- gas-phase dissociative ionization e⁻ + SbEt → Sb + C2H5⁺ + 2 e⁻: CCSD(T)//ωB97X-D3(BJ) (remark: not checked against measurements) thermochemical threshold Eth(0 K) 9.92 eV
- gas-phase DI process e⁻ + CF3CF=CH2 → 2e⁻ + CF3CCH2⁺ + F, parent molecule: 2,3,3,3-tetrafluoropropene: r2SCAN-D4//ωB97X-D3(BJ) thermochemical threshold Eth(0 K) 14.44 eV
- reaction SeHCl(g) + e⁻ → SeH⁺(g) + Cl(g) + 2e⁻: CCSD(T)//ωB97X-D3(BJ) (remark: not checked against measurements) thermochemical threshold Eth(0 K) 12.20 eV
- gas-phase ion-pair formation e⁻ + B(NHMe)3 → B(NHMe)2⁺ + NHMe⁻ + e⁻: ωB97M-V//ωB97X-D3(BJ) (remark: not checked against measurements) thermochemical threshold Eth(0 K) 9.97 eV